Calculated properties

## PtAl2 in Fm-3m, Al lattice sites left vacant at random, concentration 9% on the aluminum sublattice, 5.8 per 100 sites overall
PBEsol results
remark: the lattice partly rebuilt itself on relaxing; a cell changed shape, which a film might not allow
minimum Pt–Pt nearest-neighbor distance: 2.71 Å
minimum interatomic distance r_min for Pt-Al pairs: 2.42 Å
minimum Al–Al nearest-neighbor distance: 2.60 Å